Calculated properties

1. HfCo5B2 [Immm, no. 71]: r²SCAN net spin moment (with spin-orbit coupling) 6.07 μB per formula unit